First-principles data

Formula	Space group	Theory	Result
CuHg2GaTe4	No. 121	r2SCAN+rVV10	rms displacement along one axis at 298 K (Cu) 0.144 Å; rms displacement along one axis at 298 K (Hg) 0.169 Å; rms displacement along one axis at 298 K (Ga) 0.123 Å; rms displacement along one axis at 298 K (Te) 0.123 Å
VSb3(PO4)6	No. 1	r2SCAN+U	rms displacement along one axis at 298 K (V) 0.067 Å; rms displacement along one axis at 298 K (Sb) 0.062 Å; rms displacement along one axis at 298 K (P) 0.067 Å; rms displacement along one axis at 298 K (O) 0.100 Å